| crystal | space group | system | functional | remark | result |
|---|---|---|---|---|---|
| ZnAl2O4 spinel | Fd-3m, no. 227 | neutral H at an interstitial site, 28-site supercell | PBE+D3 | - | net spin moment of the cell 1 μB; largest spin moment on one atom 0.671 μB |
| (0 0 1)-oriented orthorhombic GeSi3O8 surface | Immm, no. 71 | 9.2 Å thick film | DFT-PBE | - | ionization potential 7.5 eV |
| Ga3AlAs4 | P-4m2 | Hg substituting for Ga (site 2 of 2), under +1% of biaxial strain in the (001) plane, 1 in 12 | PBE+D3(BJ) | doubtful | net spin moment of the cell 0.094 μB; largest spin moment on one atom 0.007 μB |
| rhombohedral TiHfCN | R3m, no. 160 | neutral Hf vacancy, 28-atom supercell, referenced to the pure elements | DFT-PBE | - | defect formation energy 5.1 eV |
| Pt2GeSi | Pmc21 | (010) surface, 18.1 Å film | DFT-PBEsol | - | calculated band gap 0.0 eV |
| monoclinic Ga5AlN6 | Cm, no. 8 | neutral N vacancy (site 2 of 6), 36-atom supercell, referenced to the pure elements | DFT-PBE | - | defect formation energy 3.7 eV |
| Sn2GeSi3N8 | C2 | - | PW91 | - | calculated widest gap near the Fermi level 1.729 eV; calculated gap between filled and empty levels 1.729 eV |
| trigonal TaWMoN3 | P3m1, no. 156 | neutral Mo vacancy, 24-atom supercell, referenced to the pure elements | DFT-PBE | doubtful: it includes the strain energy of another functional's geometry | defect formation energy -1.3 eV |